{"compound": "the reaction SiH2Cl2* → SiH2Cl* + Cl* on Co/Si-terminated CoSi(100) precovered with 20.5 Co per nm²", "system": "1.17 nm² cell", "method": "harmonic transition-state theory on r2SCAN+rVV10//rev-vdW-DF2", "remark": "the same calculation in rev-vdW-DF2 missed its lab check on clean surfaces' barriers; the energy of spin polarization is rev-vdW-DF2's; an adsorbed state may be short-lived; the saddle is mainly another motion than the bond's breaking; the slab's lower magnetic state isn't used; further bonds break past the saddle", "log10 of the site-normalized backward rate constant in s⁻¹ at unit coverages, 300 °C": -14.2}
{"compound": "SiCl₃CH₃ adspecies on the Si-terminated (011) surface of PtSi (cell axes b < a < c)", "method": "r2SCAN+rVV10//rev-vdW-DF2", "remark": "the same calculation in rev-vdW-DF2 missed its lab check", "E_ads (negative if bound) [eV]": -0.45, "formation energy referenced to gas-phase CH₄, SiH₄, HCl and H₂ [eV]": -2.94}
{"compound": "amorphous InGaZnO4 of low density (4.75 g/cm³)", "system": "O atom (of a hydroxyl; neighbours Ga at 1.87 Å (which has 4 O), In at 2.19 Å (6 O), In at 2.60 Å (5 O); H at 0.993 Å; 0.99 Å from the defect) at interstitial H (charge +1; as a hydroxyl; nearest metals Ga at 2.3 Å, Ga at 2.6 Å, In at 2.7 Å, Ga at 2.9 Å and Ga at 3.1 Å)", "method": "LAK ΔSCF on r2SCAN geometries", "remark": "a learned potential made the glass; includes a lasting rearrangement of the glass; without the cell's charged background, about 0.2 eV higher per unit of positive charge", "core-electron binding energy shift ΔCEBE of O 1s from the O mean in the defect-free film [eV]": 1.87}
{"compound": "α-quartz SiO2(0001) with 9.7 geminal silanols per nm²", "system": "C atom (in C12H33N4Zr; bonded to 2 H, N and C; C-N 1.48 Å, C-C 1.51 Å) of reacted Zr(NEtMe)4 (turned into C12H33N4Zr (with H from the slab, on O)), coverage 0.70 per nm²", "method": "r2SCAN ΔSCF on r2SCAN+rVV10 geometries", "remark": "its lab check passed, but had no case like this; other products may be lower", "C 1s core-electron binding energy (CEBE) from the adsorbate-free substrate's vacuum level on a scale anchored to one measured line [eV]": 291.54}
{"compound": "clean RuAl(110) surface", "system": "reacted H2O2 (split into 2 × OH (on Al and Ru)), areal coverage of 1.00 per square nanometer", "method": "r2SCAN on r2SCAN+rVV10 geometries", "remark": "other products may be lower", "post-adsorption work function φ [eV]": 3.95}
{"compound": "2H-MoSe2", "space_group": "P63/mmc", "system": "Sb on Mo's site", "method": "r2SCAN+rVV10 with HSE06 band edges", "remark": "this method missed its lab check on levels", "no-phonon line energy for electron trapping by the defect in charge state 0 [eV]": 0.89, "lattice relaxation energy for electron capture by the 0 charge state [eV]": 0.04, "emission linewidth at room temperature for electron capture by the 0 charge state [eV]": 0.11}
{"compound": "junction of face-centered cubic iridium (111) with RuSi(110) in the CsCl structure", "system": "bottom layer first, 13 lower to 7 upper surface cells, strain at most 1%, close-packed rows parallel", "method": "PBEsol + Landauer transport", "remark": "the same calculation in r2SCAN missed its lab check on sharp joins of pure metals; an idealized interface", "AR [fΩ m²]": 3.03, "mean reflection coefficient for electrons arriving from the bottom Ir layer [%]": 88.3, "mean backscattering probability for electrons from the upper RuSi [%]": 46.1, "Landauer conductance per unit cross-sectional area [×10¹⁵ S/m²]": 0.2219}
{"compound": "RhCl(CO)2 adsorbed on Rh(111)", "method": "rev-vdW-DF2", "ZPE change on adsorption [eV]": -0.01, "sum of net atomic Bader charges over the adsorbate [e]": -0.54, "change in work function due to adsorption of one adsorbate per 1.01 nm² [eV]": 0.19, "highest harmonic wavenumber of the adsorbate [cm-1]": 1821}
{"compound": "diamond (Fd-3m) with N on 0.781% of the C sites (1.4×10²¹ cm⁻³)", "system": "periodic array of neutral dopants, at the undoped r2SCAN lattice, site symmetry 3m, no spin-orbit coupling", "method": "TASK on r2SCAN geometries", "remark": "not checked against measurements; other states lie between the host-like edges", "energy separation of filled and empty bands in the doped crystal at the calculated k-points [eV]": 1.361}
{"compound": "rutile TiO₂ with 1 Ti replaced by Sc and 1 interstitial hydrogen in a supercell of 16 formula units", "system": "lowest-energy configuration found, relaxed to zero stress, space group P1, parent rutile axes with a ≤ b", "method": "r2SCAN+rVV10", "remark": "not checked against measurements; the rutile cell can't hold a distortion that may lower it", "unit-cell edge length a [Å]": 4.570, "lattice parameter b [Å]": 4.643, "c [Å]": 2.970, "V/f.u. [Å³]": 31.50, "largest absolute difference between a cell angle and 90° [°]": 0.6}
{"compound": "Al₂SiO₅ in non-crystalline form", "system": "one He atom", "method": "transition-state theory on rev-vdW-DF2 on r2SCAN+rVV10 geometries", "remark": "not checked against measurements; a learned potential made the glass; uncertain by an order of magnitude or more; a real film may be far more permeable", "base-10 logarithm of the dilute-gas permeability P in mol/(m s Pa) at 25 °C, median across 5 cells": -30.9, "base-10 logarithm of the dilute-gas permeability P in mol/(m s Pa) at 200 °C, median across 5 cells": -24.4, "base-10 logarithm of the dilute-gas permeability P in mol/(m s Pa) at 400 °C, median across 5 cells": -21.1, "base-10 logarithm of the dilute-gas permeability P in mol/(m s Pa) at 900 °C, median across 5 cells": -17.8}
{"compound": "substitutional Cl at the O site in a-InGaZnO with In:Ga:Zn = 4:2:3", "system": "original local environment of the O site: 1 Ga at 1.82 Å, 2 Zn at 1.97 and 2.02 Å, 1 In at 2.26 Å", "method": "HSE06 hybrid DFT", "remark": "a learned potential made the glass; not checked against measurements; one site in one model; includes a lasting rearrangement of the glass", "energy of the oxygen vacancy filling reaction with half a molecule of Cl₂ (defect charge 0 unfilled and +1 filled, Fermi level at the conduction band minimum, negative if favoured) [eV]": -1.72, "energy of the oxygen vacancy filling reaction with half a molecule of Cl₂ (defect charge +2 unfilled and +1 filled, Fermi level at the conduction band minimum, negative if favoured) [eV]": -1.24}
{"compound": "amorphous indium gallium zinc oxide with an atomic ratio of In:Ga:Zn = 1:2:1", "system": "O atom (bonded to 1 In and 2 Ga; 3.50 Å from the defect) at interstitial H (charge -1; as a hydroxyl; nearest metals In at 2.5 Å, In at 2.6 Å, In at 2.6 Å, Ga at 2.9 Å and In at 3.0 Å)", "method": "r2SCAN meta-GGA", "remark": "such values missed their lab check; a learned potential made the glass; it may ionize in a larger cell; metals trap two of the electrons, and in HSE06 such forms are almost never as stable as charge +1; includes a lasting rearrangement of the glass", "nuclear quadrupole coupling constant C_Q of ¹⁷O [MHz]": 5.83, "quadrupolar asymmetry": 0.11}
{"compound": "gaseous CFI3⁺", "system": "doublet, rearranged, cation of: fluorotriiodomethane", "method": "ωB97X-D3(BJ)", "Hirshfeld charge on C [e]": 0.00, "Hirshfeld charge on F [e]": -0.02, "algebraically smallest Hirshfeld charge of an individual iodine atom [e]": 0.21, "most positive I net atomic charge by Hirshfeld partitioning [e]": 0.40, "C Hirshfeld spin population": 0.02, "F Hirshfeld spin population": 0.00}
{"compound": "reaction Ir(EtCp)* → Ir(cyclo[C(CHCH3)CHCHCHCH])* + H* on Si-terminated IrSi(011) (axes b < a < c)", "method": "optB88-vdW//rev-vdW-DF2", "remark": "this method puts whole depositions too far uphill", "energy change of the surface reaction, each species adsorbed on its own [eV]": -0.25}
{"compound": "(2×2)-O_fcc/Ir(111) at θ_O = 0.25", "system": "surface Ir atom (bonded to 9 Ir, and to F of the adsorbate; 1.2 Å below the adsorbate-free surface's top heavy atom; one of 2 alike) beside intact adsorbed MoF6, areal coverage of 0.98 per square nanometer", "method": "PBEsol ΔSCF on r2SCAN+rVV10 geometries", "remark": "its lab check passed, but had no case like this; partly dissociated, with a bond stretched by over 18%; a bond of the surface opens", "Ir 4f7/2 core-level binding energy relative to E_F (calibrated against one experimental peak) [eV]": 60.67, "Ir 4f7/2 binding energy shift relative to the substrate peak [eV]": -0.14}
{"compound": "wurtzite zinc(II) oxide", "system": "Se-for-O substitution, charge +1, spin 1/2, about C1 symmetry, nucleus: O with 4 Zn at 1.92 to 2.00 Å, 3.25 Å from the atom with the most spin", "method": "HSE06 hybrid DFT", "isotropic part of the ¹⁷O hyperfine tensor [MHz]": -8.84, "A_dip(¹⁷O) (A∥ = A_iso + 2A_dip) [MHz]": -9.05, "nuclear quadrupole coupling constant of ¹⁷O [MHz]": -1.17, "η_EFG": 0.16, "net spin within the atom's Voronoi cell [electrons]": 0.052, "integrated s spin density inside the atomic PAW sphere [electrons]": 0.002}
{"compound": "borophosphosilicate glass (Si₂₈B₆P₄O₇₅, B:P:Si = 3:2:14)", "system": "reaction B-O + H2 → B-H + H-O of one molecule with one B-O bond, at a single typical bond 1.35 Å long, where the attacked boron has 3 B–O bonds and the leaving oxygen has 1 O–B and 1 O–Si bonds 149° apart", "method": "r2SCAN on r2SCAN+rVV10 geometries", "remark": "barely checked against measurements; the glass is a bond-switching model; probably about 0.2 eV too low, to judge by coupled cluster on molecules; the attacked bond doesn't fully break", "saddle-point energy (isolated molecule + pristine glass taken as zero) [eV]": 2.24, "E_act with respect to the molecule's most favorable state next to the bond [eV]": 2.24}
{"compound": "amorphous gallium zinc oxide (Ga:Zn = 1:5 in atomic ratio) with interstitial hydrogen", "system": "realization no. 3 of the 150-atom cell", "method": "HSE06 (relaxed in HSE06) + transition-state theory with r2SCAN prefactors", "remark": "a learned potential made the glass; the activation energy is too high, to judge by measurements", "base-10 logarithm of the defect diffusivity in cm²/s at 100 °C, Fermi energy at the conduction band edge, with trapping at charge -1": -14.6, "base-10 logarithm of the defect diffusivity in cm²/s at 200 °C, Fermi energy at the conduction band edge, with trapping at charge -1": -11.7, "base-10 logarithm of the defect diffusivity in cm²/s at 300 °C, Fermi energy at the conduction band edge, with trapping at charge -1": -10.0, "base-10 logarithm of the defect diffusivity in cm²/s at 400 °C, Fermi energy at the conduction band edge, with trapping at charge -1": -8.8}
{"compound": "rock-salt-structured MgO with Mg-site Be substitution (1 in 16 f.u.)", "system": "(111) film at +1% biaxial strain, space group Cm, pseudocubic axes a ≤ b ≤ c", "method": "GGA-PBEsol", "remark": "the same calculation in r2SCAN+rVV10 missed its lab check; r2SCAN+rVV10 missed a lab check of how strain shifts anatase's soft mode", "wavenumber of the soft transverse optical phonon polarised along a [cm-1]": 361, "ω_soft (E ∥ b) [cm-1]": 361, "soft-mode frequency (E ∥ c) [cm-1]": 361, "soft-mode share of the a-axis lattice permittivity": 0.16, "b-axis soft-mode contribution normalized to the b-axis ionic dielectric constant": 0.16, "fractional soft-mode contribution to ε_ion along c": 0.16}
{"compound": "adsorbate-free Mo (110) facet", "system": "C atom (bonded to 3 H and C; one of 3 alike) of intact adsorbed NEt3, areal coverage of 0.89 per square nanometer", "method": "r2SCAN ΔSCF on r2SCAN+rVV10 geometries", "remark": "its lab check passed, but had no case like this; the hole is probably overscreened in this small cell; a charge-transfer final state, so the main line may lie higher", "C 1s core-level binding energy relative to E_F (calibrated against one experimental peak) [eV]": 285.76}
{"compound": "baddeleyite-type hafnia", "system": "Na-for-Hf substitution, net magnetization 1 μB (q = 0), 0 μB (q = -1), metastable geometry for q = 0", "method": "r2SCAN meta-GGA", "remark": "such values missed their lab check", "effective phonon energy at charge 0, 0/-1 configuration coordinate [meV]": 25, "E_rel (q = -1, from the q = 0 geometry) [eV]": 1.21, "Huang–Rhys factor for lattice relaxation after the charge-state change 0 → -1, evaluated in charge state -1": 33, "effective phonon energy at charge -1, 0/-1 configuration coordinate [meV]": 31, "emission linewidth at 0 K for electron capture by the 0 charge state [eV]": 0.54}
{"compound": "AlSb", "space_group": "F-43m", "system": "Ge on Al's site at the intrinsic stacking fault on (111), charge +1, relative to its site in the bulk on the polar fault's lower-energy side", "method": "r2SCAN (VASP)", "remark": "not checked against measurements; uncertain by about 0.005 eV from the potential step across the fault", "segregation energy in a hexagonally stacked layer 0.5 Å from the fault centre towards the cation face [eV]": 0.009, "relative energy of the site in a hexagonally stacked layer 3.1 Å from the fault centre towards the anion-terminated face [eV]": 0.007, "E_seg (cubic stacking, 4.0 Å from the fault midplane toward the cation face) [eV]": 0.006, "E_seg (cubic stacking, 11.2 Å from the fault midplane toward the cation face) [eV]": 0.000}
{"compound": "180° domain wall on the (112̄0) plane in wurtzite MgTe", "system": "armchair IDB, -3% biaxial strain in the c-plane", "method": "GGA-PBEsol", "remark": "not checked against measurements", "domain wall energy per unit area [mJ/m²]": 98, "domain-wall migration barrier per unit area [mJ/m²]": 101.2, "ΔP across the domain wall [μC/cm2]": 95.7}